At the r2SCAN+U level, CsLaCuO3 in C2/m shows a 5p orbital population per Cs atom (occupied states) of 5.9, a Cs 5p-band center vs. VBM (occupied states) of -8.25 eV, a 5d orbital population per La atom (occupied states) of 1.2, a La 5d-band center vs. VBM (occupied states) of -2.62 eV, a 4f orbital population per La atom (occupied states) of 0.2 and a La 4f-band center vs. VBM (occupied states) of -1.60 eV.
At the r2SCAN level, CuAu14In in Amm2 shows a 3d orbital population per Cu atom (occupied states) of 9.8, a Cu 3d-band center vs. E$_F$ (occupied states) of -2.54 eV, a 5d orbital population per Au atom (occupied states) of 9.8, an Au 5d-band center vs. E$_F$ (occupied states) of -4.40 eV, a 5s orbital population per In atom (occupied states) of 1.4 and an In 5s-band center vs. E$_F$ (occupied states) of -6.40 eV.
At the r2SCAN level, beta-ZnP$_2$ in No. 14 shows a 3d orbital population per Zn atom (occupied states) of 10, a Zn 3d-band center vs. VBM (occupied states) of -7.32 eV, a 3p orbital population per P atom (occupied states) of 3.8 and a P 3p-band center vs. VBM (occupied states) of -4.06 eV.
According to r2SCAN, VCr$_2$Mn in No. 139 has a 3d orbital population per V atom (occupied states) of 3.9, a V 3d-band center vs. E$_F$ (occupied states) of -1.62 eV, a 3d orbital population per Cr atom (occupied states) of 5.1, a Cr 3d-band center vs. E$_F$ (occupied states) of -2.16 eV, a 3d orbital population per Mn atom (occupied states) of 5.7 and a Mn 3d-band center vs. E$_F$ (occupied states) of -2.67 eV.
According to r2SCAN+rVV10, C$_8$H$_8$BrN$_3$O$_2$S in No. 2 has a 2p orbital population per N atom (occupied states) of 3.7, a N 2p-band center vs. VBM (occupied states) of -6.30 eV, a 3p orbital population per S atom (occupied states) of 4.4, a S 3p-band center vs. VBM (occupied states) of -1.69 eV, a 4p orbital population per Br atom (occupied states) of 5.0 and a Br 4p-band center vs. VBM (occupied states) of -2.29 eV.
According to r2SCAN, ordered Hf$_{0.25}$Ti$_{0.75}$Ru in No. 47 has a 5d orbital population per Hf atom (occupied states) of 3.0, a Hf 5d-band center vs. E$_F$ (occupied states) of -3.21 eV, a 3d orbital population per Ti atom (occupied states) of 2.7, a Ti 3d-band center vs. E$_F$ (occupied states) of -2.70 eV, a 4d orbital population per Ru atom (occupied states) of 7.4 and a Ru 4d-band center vs. E$_F$ (occupied states) of -2.99 eV.
At the r2SCAN level, Sr$_2$MgH$_6$ in No. 164 shows a 1s orbital population per H atom (occupied states) of 1.7 and a H 1s-band center vs. VBM (occupied states) of -2.20 eV.
At the r2SCAN level, K$_2$Pd(NO$_3$)$_4$ in No. 14 shows a 3p orbital population per K atom (occupied states) of 6.0, a K 3p-band center vs. VBM (occupied states) of -12.04 eV, a 4d orbital population per Pd atom (occupied states) of 8.6, a Pd 4d-band center vs. VBM (occupied states) of -1.52 eV, a 2p orbital population per N atom (occupied states) of 1.8 and a N 2p-band center vs. VBM (occupied states) of -8.58 eV.
According to r2SCAN, Ag2PdCl2F2 in Cmce has a 2p orbital population per F atom (occupied states) of 5.6 and a F 2p-band center vs. VBM (occupied states) of -4.64 eV.
At the r2SCAN level, Y$_4$Pd$_3$Ag in No. 25 shows a 4d orbital population per Y atom (occupied states) of 1.9, an Y 4d-band center vs. E$_F$ (occupied states) of -2.07 eV, a 4d orbital population per Pd atom (occupied states) of 9.3, a Pd 4d-band center vs. E$_F$ (occupied states) of -3.36 eV, a 4d orbital population per Ag atom (occupied states) of 9.7 and an Ag 4d-band center vs. E$_F$ (occupied states) of -5.62 eV.
According to r2SCAN+U, CaCuMg$_{14}$O$_{16}$ in No. 47 has a 3d orbital population per Cu atom (occupied states) of 9.2, a Cu 3d-band center vs. VBM (occupied states) of -3.70 eV, a 2p orbital population per O atom (occupied states) of 5.5 and an O 2p-band center vs. VBM (occupied states) of -2.87 eV.
At the r2SCAN level, La$_2$O$_2$(SO$_4$) in No. 15 shows a 2p orbital population per O atom (occupied states) of 4.8 and an O 2p-band center vs. VBM (occupied states) of -2.41 eV.